Simulation summary

We ran r2SCAN meta-GGA on HoBi2O4Br (P4/mmm) (T = 300 K) and found that its phonon frequency below which 50% of the heat is carried for a grain size of 100 nm is 71 cm⁻¹ and its phonon frequency below which 90% of the heat is carried for a grain size of 100 nm is 319 cm⁻¹.